Simulation summary

When an anatase TiO2 supercell of 16 formula units with 1 Ti replaced by Dy and 1 H added interstitially (lowest in energy of the configurations tested, no applied stress, space group Pm) is calculated with r2SCAN+rVV10 (remark: not checked against measurements), the mean titanium–ligand distance is 1.944 Å, the effective coordination number (ECN) of titanium is 5.8, the mean dysprosium–ligand distance is 2.180 Å, the effective coordination number (ECN) of dysprosium is 5.9, the mean hydrogen–ligand distance is 0.972 Å and the effective coordination number (ECN) of hydrogen is 1.